DFT results

When Au substituting for Cu (site 2 of 2) in Cu3Al in Pmmn (1 in 24) is calculated with PBEsol, the energy of substitution is -0.1 eV.